First-principles data

[r2SCAN+SOC] zinc-blende NbN [F-43m, #216] (remark: doubtful: it includes the strain energy of another functional's geometry): energy relative to the WC type structure = 468.6 meV/atom